Computed values

We ran TASK on near-interfacial O_i defect in an a-Al2O3/a-InGaZnO4 stack (host a-InGaZnO4, depth from interface 1: 4.4 Å, bonded neighbors: 2 O at q = +2, 2 Ga and 1 Zn at q = -2) (remark: one site in one model; includes a wider rearrangement of the stack; the defect moves or rebonds away from this site; its depth differs with its charge; the same calculation in HSE06 missed its lab check) and found that its effective correlation energy U (charge +1) is -0.07 eV.
When Ca on Ga's site next to Hf on Ga's site in beta-Ga2O3 (space group C2/m) (charge +1, spin 1/2, on the Ga site with 6 O at a mean 2.00 Å and the Ga site with 6 O at a mean 2.00 Å, about C1 symmetry, nucleus: Ga with 6 O at 1.94 to 2.08 Å, 4.35 Å from the atom with the most spin) is calculated with r2SCAN on HSE06 geometries (remark: the isotropic part lacks core polarization; in a test radical the isotropic part was over 25% off the all-electron value), the isotropic ⁶⁹Ga hyperfine coupling a is -15.2 MHz and the axial ⁶⁹Ga hyperfine coupling b (A∥ = a + 2b) is 0.87 MHz.
We ran rev-vdW-DF2 on the reaction Al(dmap)(CH3)2* → Al(CH3)2* + dmap* on Al/Cu-terminated η2-CuAl(001) (axes b < c < a) (dmap: 1-dimethylamino-2-propoxide) (remark: the barrier may be too low, as DFT didn't follow the whole path) and found that its Al-O distance in the transition state (breaking bond) is 2.98 Å, its magnitude of the transition state's imaginary frequency (rigid slab) is 44 cm-1, its net Bader charge on the adsorbate in the transition state is -0.70 e and its zero-point correction to the forward barrier is -0.04 eV.
When the band of the antisymmetric Si-N stretch of NH bonded to two Si (mixed with the Si-O stretch of OH bonded to Si; bend of OH bonded to Si; 11 modes per cell) on β-Si3N4(0001) with 6.0 OH/nm² and 6.0 NH/nm² (lateral cell size 1.5 nm²) is calculated with r2SCAN+rVV10, the mean length of the stretching bonds is 1.717 Å, the Cartesian force constant between the bond's two atoms (along the bond) is 19.5 eV/Å² and the share of the named motion in the band is 40 %.